Calculated properties

At the DD-r2SCANH with spin-orbit coupling level, trigonal Ag2S3Ti (space group P31m, No. 157) shows a theoretical VBM–CBM gap of 1.18 eV.

According to r2SCAN+rVV10, Tl2SnSe2 (space group R-3m) has a theoretical VBM–CBM gap of 0.00 eV.